{"formula": "CsTlTaCl6", "sg": "P3m1", "xc": "vdW-DF-C09", "remark": "doubtful: the cell and its end members may not have kept one structure", "formation energy referenced to the P-3m1 phases of Cs2TaCl6 and Tl2TaCl6 [meV atom⁻¹]": 3.584}